Q: What does DFT (PBEsol) give for rutile O2Ta (P42/mnm, no. 136)?
A: The minimum optical phonon frequency ω_min at the Γ point (imaginary modes negative) is 102.5 cm-1.

Task: estimate the PBEsol+D3(BJ) result for Ga4MgO7 (C2/c, no. 15) (at a pressure of 6 GPa).
Answer: calculated band gap 2.86 eV

Q: What does PET-OMat-S (machine-learned potential) give for Cl5Na2Sc (P4/mmm, no. 123)?
A: The E_form is -1.99 eV per atom.

Q: What does hybrid DFT (HSE06) give for Al3CoNiRu (P4mm, no. 99) ((001) plane strained biaxially by +1%)?
A: The calculated band gap is 0.00 eV.

Task: estimate the DFT (r2SCAN) result for Ba2Ca2Ag3AuBi4 (Cm).
Answer: DOS within ~0.4 eV of E_F 0.074 states/eV per atom

Q: What does MACE-MPA-0 (machine-learned potential) give for Lu4PAsBiSb (P2/m) (on the lattice of Sc4PAsBiSb)?
A: The minimum optical phonon frequency ω_min at the Γ point (imaginary modes negative) is 48.55 cm-1.

Q: What does DFT (r2SCAN) give for Cd2SSeTeZn (Cc, no. 9)?
A: The electron effective mass m* is 0.12 m_e.

Task: estimate the DFT (r2SCAN) result for Cs2CaCd2Te4 (C2/m) (remark: without LO-TO splitting).
Answer: maximum zone-center phonon frequency (no LO-TO splitting) 188 cm-1